DFT results

With DFT-PBEsol, we obtain for NbCoNiAl (space group P42/mmc) (remark: doubtful) a net magnetic moment μ of 0.24 Bohr magnetons per atom.

With vdW-DF-cx+U, we obtain for AsNi2GaO6 (space group R3, no. 146) a net magnetic moment μ of 0.00 Bohr magnetons per atom.

Calculations on Au2V (space group Cmcm, no. 63) (-3% axial strain in the [100] direction) with DFT-HSE06 (remark: doubtful) yield a net magnetic moment μ of 0.00 Bohr magnetons per atom.

Calculations on CoInI3 (space group C2/m, no. 12) with DFT-HSE06 yield a net magnetic moment μ of 0.60 Bohr magnetons per atom.

Calculations on V2CrS4Se2 (space group P3m1) with r2SCAN+rVV10 yield a net magnetic moment μ of 0.42 Bohr magnetons per atom.

Calculations on Pd2Co5 (space group Immm, no. 71) (alternating spin-up and spin-down (110) planes) with GAM yield a net magnetic moment μ of 0.00 Bohr magnetons per atom.

With DFT-PBEsol, we obtain for RhNi3Cu4 (space group I4/mmm) (at 20 GPa) a net magnetic moment μ of 0.12 Bohr magnetons per atom.

Calculations on Al4NiMn3 (space group Pmmm, no. 47) with DFT-r2SCAN yield a net magnetic moment μ of 1.18 Bohr magnetons per atom.

Calculations on Li14MnCuO9 (space group P3) (+3% biaxial strain in the (0001) plane) with DFT-r2SCAN (remark: doubtful: the cells may be in different spin or electronic states, so their differences needn't come from the stated change) yield a net magnetic moment μ of 0.22 Bohr magnetons per atom.

With PBEsol+SOC, we obtain for Ga3CuNd (space group I4mm, no. 107) a net magnetic moment μ of 0.67 Bohr magnetons per atom.

With DFT-HSE06, we obtain for W2MnMgO8 (space group P2, no. 3) (↑↑ spin arrangement) a net magnetic moment μ of 0.42 Bohr magnetons per atom.

With DFT-PBEsol, we obtain for Pt5Ni3 (space group Cmmm) (spins ferromagnetic) a net magnetic moment μ of 0.36 Bohr magnetons per atom.